Within CCSD(T)//ωB97X-D3(BJ), gaseous GeHCl (name: chlorogermylene) is found to have a vertical ionization energy of 9.72 eV.